Simulation summary

crystal  space group  method  principal EFG component Vzz at the Ba site [×10²¹ V/m²]  EFG asymmetry (Ba)  size of the Ba NMR quadrupolar coupling CQ [MHz]  Ba NQR frequency ν_NQR (highest line) [MHz]
BaPd2Sn2  P21/m, #11  r²SCAN  1.43  0.50  8.17  4.25